r2SCAN+rVV10 gives (La, W) co-doped anatase TiO2 (2 La_Ti + 1 W_Ti in 8 f.u.) (most stable of the configurations tested, unstressed, P1 space group, axes in the ideal anatase setting with a ≤ b) (remark: not checked against measurements; the anatase cell is probably only metastable; the anatase cell is partly reconstructed; another form of the cell is lower in this method) a maximum lattice angle deviation from 90° of 11.5 °.